First-principles data

1. orthorhombic NbICl3 [No. 71]: r2SCAN+rVV10 E_form -1.4 eV/atom
2. TlPuV2O8 [C2/m]: HSE06 hybrid DFT computed lowest direct bandgap 2.61 eV
3. RbMnAsO [Pmc21]: r2SCAN meta-GGA E_form -1.0 eV/atom
4. hexagonal Yb2Mn12P7 [No. 174]: r2SCAN meta-GGA number of 5d electrons per ytterbium atom in filled states 2.3, number of 4f electrons per ytterbium atom in filled states 13.7, barycentre of the filled part of the Yb 4f band referenced to the Fermi energy -0.45 eV, number of 3d electrons per manganese atom in filled states 5.8, barycentre of the filled part of the Mn 3d band referenced to the Fermi energy -2.81 eV, number of 3p electrons per phosphorus atom in filled states 4.0
5. HfZrCuZn [F-43m]: r2SCAN meta-GGA electronic density of states at the Fermi level N(E_F) 0.80 per eV per atom
6. monoclinic Sr3Pd2Zn4 [No. 12]: r2SCAN meta-GGA unscreened Drude ħω_p 4.64 eV, smallest eigenvalue of the unscreened plasma frequency tensor 3.64 eV, lowest plasmon excitation energy 6.57 eV, negative of the ratio of the real to the imaginary part of the permittivity at 633 nm 1.0, solar absorptance of an opaque sample 32 %, VLT (10 nm film) 44 %
7. tetragonal NbV2Rh [No. 131]: r2SCAN meta-GGA average volume per atom 15 Å^3/atom
8. monoclinic Li2B2O4(OH)4 [No. 14]: r2SCAN+rVV10 shifted to the HSE06 gap direct absorption onset at α = 1 μm⁻¹ 6.19 eV, computed onset–gap separation (E_onset − E_gap) 0.09 eV, direct absorption onset at α = 10 μm⁻¹ 7.99 eV, linear absorption coefficient (direct transitions, 589 nm) 0.00 per μm, ideal PCE at 0.5 μm absorber thickness (direct transitions only) 0.0 %
9. monoclinic BaHgF4 [No. 15]: r2SCAN + SOC magnitude of the valence-band spin splitting 0.00 meV, valence-band spin-splitting constant 0.00 eV Å, SOC-induced conduction-band spin splitting 0.00 meV, conduction-band spin-splitting coefficient α 0.00 eV Å
10. α-calcium borohydride [No. 70]: r2SCAN meta-GGA computed electronic band gap 5.4 eV
11. Ta3Rh2Pt3 [Immm]: r2SCAN meta-GGA E_form -0.7 eV/atom
12. monoclinic La6SnAs2Se3 [No. 12]: r2SCAN+rVV10 real dielectric function ε_1(633 nm) 5.0, optical dielectric constant (imaginary part, 633 nm) 5.1
13. Cs3Sr2Br5Cl2 [I4/mmm]: r2SCAN+rVV10 average QTAIM charge of Cs 0.88 e, average QTAIM charge of Sr 1.57 e, average QTAIM charge of Br -0.82 e, average QTAIM charge of Cl -0.85 e
14. monoclinic Sr2CePaN4 [No. 10]: HSE06 hybrid DFT computed electronic band gap 0.3 eV
15. CaYb2O4 [Pnma]: r2SCAN meta-GGA net spin moment 0.3 μB per atom
16. cubic CrMnFe2 [No. 216]: r2SCAN meta-GGA interband contribution to ε_2 at 3 eV 21, interband contribution to ε_2 at 5 eV 8.4